Formula, Symmetry, Case, Functional, Result
Cu, Fm-3m, "ordered alloy with Mg on 1 of 16 Cu sites, neutral Cu15Mg cell of symmetry Im-3m, in tension along [110], other stresses relaxed", r2SCAN, volume strain εV in tension at ε = 8.1% 1.5 %; volume strain εV in tension at ε = 8.8% 1.5 %; volume strain εV in tension at ε = 10% 1.3 %
Ni₃Al, Pm3̄m, "L12-ordered, fully relaxed [111] tensile test", PBEsol, volume strain εV in tension at ε = 1% 0.6 %; volume strain εV in tension at ε = 2.5% 1.5 %; volume strain εV in tension at ε = 5% 3.2 %; volume strain εV in tension at ε = 7.5% 4.8 %; volume strain εV in tension at ε = 10% 6.6 %